With r²SCAN+rVV10, we obtain for the etch step *SnF + HF(g) → *SnF-F + H (on 1 O) (HF splitting its H-F bond; once the site has reacted with 1 HF) on bare rutile SnO2(110) (1.29 nm² cell) (remark: not checked against measurements; sensitive to the slab's thickness) an E_ads = E(surface + reactant) − E(surface) − E(reactant) of -1.20 eV and a relative energy of the product (separated reactants = 0) of -0.55 eV.
Calculations on the reaction H2O(g) → OH* + H* (dissociative adsorption) at the two atoms of one dimer (bare Ge and bare Ge) on otherwise Cl-covered Ge(001) with a (2×1) reconstruction (periodic surface cell, 2.56 nm²) with HSE06-D3(BJ)//r²SCAN+rVV10 (remark: not checked against measurements) yield an adsorption energy before reaction, E(adsorbed) − E(separated) of -1.10 eV and a product energy referenced to the separated reactants of -1.27 eV.